Simulation summary

| Compound | Symmetry | System | Method | Computed lowest direct bandgap [eV] |
|---|---|---|---|---|
| Mg3Zn4O7 | Cm | Cm order with 43% unlike pairs | PBE+D3(BJ) | 1.561 |
| monoclinic silver carbonate | - | ε<sub>biax</sub> = +1.5% in the (100) plane | HSE06@PBE | 2.580 |